Calculated properties

We ran GGA-PBEsol on Hf2MoPtSi2 (Pmn21) (remark: without LO-TO splitting) and found that its highest phonon wavenumber at q = 0 (without LO–TO splitting) is 427 1/cm.